Simulation summary

With r²SCAN, we obtain for the (11-20) surface plane of Bi2SbTe (R-3m) (13.8 Å thick film) a work function φ of 4.1 eV.
With HSE06, we obtain for the (010) surface of Sn5BiSe6 (C2/m) (18.6 Å film) a work function φ of 3.7 eV.